Relaxed structures from a DFT study of these cases:
- Mo(CO)6 adsorbed on a full inhibitor layer of hexanethiol (bound by HexSH → C6H13S* + ½ H2; 5.9 per nm²) on bare Mo(110)
- the reaction Mo(CO)6 → Mo(CO)5* + CO* at a full inhibitor layer of hexanethiol (bound by HexSH → C6H13S* + ½ H2; 5.9 per nm²) on bare Mo(110)
- the reaction [C6H13S]* + Mo(CO)6 → [C6H13S]Mo(CO)5* + CO at a full inhibitor layer of hexanethiol (bound by HexSH → C6H13S* + ½ H2; 5.9 per nm²) on bare Mo(110)
- Mo(CO)6 adsorbed on a full inhibitor layer of hexanethiol (bound by HexSH → C6H13S* + ½ H2; 5.9 per nm²), less one molecule per cell, on bare Mo(110)
- the reaction Mo(CO)6 → Mo(CO)5* + CO* at a full inhibitor layer of hexanethiol (bound by HexSH → C6H13S* + ½ H2; 5.9 per nm²), less one molecule per cell, on bare Mo(110)
- the reaction [C6H13S]* + Mo(CO)6 → [C6H13S]Mo(CO)5* + CO at a full inhibitor layer of hexanethiol (bound by HexSH → C6H13S* + ½ H2; 5.9 per nm²), less one molecule per cell, on bare Mo(110)

They can include metastable forms and reference structures, such as a clean host or a free molecule. Learned potentials proposed many of the starting structures, and made any amorphous part.

A slab (C54H104Mo89O6S8), relaxed in r2SCAN+rVV10 with the first 44 atoms held:
261
Lattice="12.9631 0 0 -6.1003 11.8623 0 0 0 35" pbc="T T F"
Mo 6.482 0 6
Mo 9.15 0.539 6
Mo 11.819 1.078 6
Mo 1.525 1.618 6
Mo 4.194 2.157 6
Mo 6.863 2.696 6
Mo 9.532 3.235 6
Mo -0.762 3.774 6
Mo 1.906 4.314 6
Mo 4.575 4.853 6
Mo 7.244 5.392 6
Mo -3.05 5.931 6
Mo -0.381 6.47 6
Mo 2.288 7.01 6
Mo 4.957 7.549 6
Mo 7.625 8.088 6
Mo -2.669 8.627 6
Mo 0 9.166 6
Mo 2.669 9.706 6
Mo 5.338 10.245 6
Mo -4.957 10.784 6
Mo -2.288 11.323 6
Mo 0 0 8.223
Mo 2.669 0.539 8.223
Mo 5.338 1.078 8.223
Mo 8.007 1.618 8.223
Mo 10.676 2.157 8.223
Mo 0.381 2.696 8.223
Mo 3.05 3.235 8.223
Mo 5.719 3.774 8.223
Mo 8.388 4.314 8.223
Mo -1.906 4.853 8.223
Mo 0.763 5.392 8.223
Mo 3.431 5.931 8.223
Mo 6.1 6.47 8.223
Mo 8.769 7.01 8.223
Mo -1.525 7.549 8.223
Mo 1.144 8.088 8.223
Mo 3.813 8.627 8.223
Mo 6.482 9.166 8.223
Mo -3.813 9.706 8.223
Mo -1.144 10.245 8.223
Mo 1.525 10.784 8.223
Mo 4.194 11.323 8.223
Mo 11.805 1.105 10.43
Mo 4.217 2.127 10.432
Mo -0.737 3.751 10.44
Mo 4.556 4.86 10.449
Mo 7.265 5.378 10.437
Mo -0.395 6.488 10.432
Mo 2.311 6.989 10.422
Mo 7.605 8.113 10.429
Mo -2.649 8.613 10.434
Mo -0.008 9.164 10.45
Mo 2.656 9.719 10.446
Mo 5.356 10.237 10.444
Mo -2.312 11.332 10.435
Mo 6.492 0.007 10.496
Mo 9.145 0.528 10.454
Mo 1.549 1.612 10.466
Mo 6.875 2.713 10.467
Mo 9.51 3.234 10.494
Mo 1.915 4.303 10.457
Mo -3.037 5.934 10.45
Mo 4.955 7.551 10.46
Mo -4.974 10.783 10.454
Mo 12.942 0.013 12.585
Mo 5.255 1.045 12.592
Mo 10.697 2.158 12.644
Mo 3.053 3.204 12.63
Mo 5.705 3.749 12.587
Mo -1.873 4.872 12.567
Mo 0.785 5.418 12.561
Mo 6.123 6.486 12.558
Mo 8.744 7.061 12.567
Mo 1.153 8.066 12.552
Mo 3.802 8.64 12.567
Mo -3.822 9.696 12.563
Mo -1.177 10.275 12.604
Mo 4.201 11.345 12.585
Mo 2.674 0.559 12.656
Mo 0.347 2.701 12.71
Mo 8.431 4.382 12.722
Mo 1.481 10.758 12.724
Mo 8.007 1.618 12.762
Mo 3.466 5.954 12.759
Mo -1.52 7.558 12.765
Mo 6.459 9.162 12.759
S -2.952 6.076 14.348
S 7.123 3.219 14.415
S 2.091 4.519 14.373
S 4.857 7.376 14.384
S -0.098 8.999 14.353
S -5.1 10.622 14.362
S 2.813 11.853 14.449
S -1.11 2.846 14.679
H 11.603 0.641 15.708
H 2.591 10.073 16
C 11.81 1.641 16.098
H 4.688 5.729 16.085
H 1.81 2.998 16.161
C 7.067 3.577 16.224
C 1.97 4.079 16.177
C -2.964 5.906 16.194
C 4.776 6.816 16.161
H -0.113 7.572 16.238
C -0.134 8.663 16.173
C -5.022 10.691 16.217
C 2.692 11.15 16.154
H 4.936 3.39 16.308
H -0.063 4.723 16.346
H 7.115 4.667 16.278
H 7.943 6.499 16.336
H -2.245 8.921 16.331
H 9.913 4.829 16.352
H 2.704 7.314 16.372
H 5.824 10.354 16.383
H -1.976 6.223 16.537
H -4.083 10.207 16.489
H 0.608 11.541 16.455
H -4.942 11.755 16.451
H -0.16 1.651 16.557
H 9.772 2.049 16.563
H 2.956 4.275 16.605
H 5.746 7.061 16.598
H 0.801 9.049 16.581
H 3.662 11.345 16.618
H 7.974 3.165 16.673
H 6.808 8.967 16.814
H -1.328 10.34 16.795
H 5.781 1.97 16.876
C 5.805 3.064 16.891
C 0.865 4.801 16.923
C 8.879 6.655 16.886
C 3.636 7.434 16.939
H -3.9 7.733 16.854
C -1.345 9.246 16.865
C 6.744 10.058 16.902
H 7.771 0.97 16.979
C 10.749 2.164 17.05
H 1.108 5.866 17.002
H 3.808 8.511 17.037
C 1.561 11.743 16.958
H 10.904 3.244 17.158
H 0.434 3.141 18.226
H 3.27 5.741 18.222
C 5.728 3.586 18.322
C 0.674 4.208 18.318
H 5.701 4.683 18.296
H 8.579 5.085 18.317
C 8.749 6.169 18.328
C 3.503 6.808 18.325
C -1.386 8.798 18.323
H 10.523 0.491 18.411
H -1.451 7.703 18.355
H 1.44 10.119 18.37
C 6.678 10.482 18.367
C 1.545 11.209 18.385
H 6.641 11.575 18.41
C 10.709 1.569 18.45
H 3.608 3.323 18.615
H -1.365 4.834 18.618
H 6.685 6.694 18.623
H 4.56 10.16 18.622
H 1.488 7.478 18.689
H -3.48 9.127 18.669
H 8.661 2.097 18.818
H 9.706 6.315 18.844
H 4.474 6.851 18.834
H -0.435 9.052 18.805
H -0.529 11.623 18.776
H 11.689 1.69 18.929
H 6.656 3.329 18.851
H 1.623 4.25 18.865
H 7.608 10.204 18.875
H 2.515 11.407 18.855
C 4.543 3.084 19.135
C -0.405 4.895 19.145
C 7.643 6.825 19.141
C -2.526 9.383 19.142
C 5.496 9.912 19.141
H -2.472 10.479 19.135
H 4.573 1.991 19.208
H -0.175 5.964 19.235
C 2.457 7.475 19.207
H 7.808 7.906 19.2
H 5.549 8.817 19.155
C 0.445 11.812 19.244
H 6.661 1.04 19.268
C 9.638 2.247 19.296
H 9.809 3.331 19.286
H 2.728 8.527 19.352
H -0.752 3.218 20.435
H 4.47 4.785 20.436
H 2.036 5.748 20.408
C 4.525 3.696 20.531
C -0.553 4.29 20.537
H 7.368 5.159 20.457
C 7.541 6.237 20.544
H 5.394 11.535 20.537
O 0.923 0.993 20.644
C 2.303 6.797 20.563
H -2.59 7.777 20.559
C -2.514 8.87 20.577
H 0.353 10.177 20.625
C 5.437 10.442 20.57
C 9.561 1.768 20.738
C 0.441 11.267 20.665
H 9.426 0.681 20.754
H 10.357 4.907 20.842
H 2.415 3.4 20.93
H 5.475 6.779 20.888
H 0.304 7.54 20.948
H 3.313 10.159 20.891
H 7.481 2.289 21.001
H 5.48 3.487 21.027
H -1.543 9.096 21.03
H -4.605 9.211 21.029
H 0.402 4.371 21.068
H 8.504 6.352 21.054
H 3.272 6.784 21.074
H 6.375 10.196 21.079
H 1.409 11.472 21.135
H -1.645 11.704 21.059
H 10.521 1.959 21.233
C 3.381 3.199 21.399
C -1.65 4.938 21.368
C 6.442 6.862 21.389
C -3.622 9.441 21.445
C 4.261 9.911 21.375
C 8.435 2.435 21.514
C 1.269 7.466 21.457
H 4.305 8.825 21.472
H -3.546 10.529 21.521
C -0.668 11.845 21.529
H 3.449 2.12 21.551
H 8.6 3.511 21.6
H -1.419 5.985 21.578
H 6.629 7.922 21.569
H 5.571 1.055 21.683
H 1.579 8.479 21.725
C 0.753 0.99 21.775
H -1.784 4.431 22.327
H 3.384 3.68 22.38
H 6.353 6.373 22.361
H 1.116 6.906 22.382
H 4.236 10.335 22.382
H 8.336 2.029 22.521
H -3.589 9.032 22.457
H -0.7 11.374 22.513
Mo 0.536 0.996 23.821
C 11.449 1.08 23.782
C 0.684 3.046 23.807
O 0.769 4.186 23.811
C 7.198 10.814 23.837
O 10.308 1.074 23.861
O 7.037 9.682 23.862
C 2.572 0.846 24.038
O 3.699 0.77 24.215
C 0.406 1.026 25.869
O 0.341 1.043 27.01
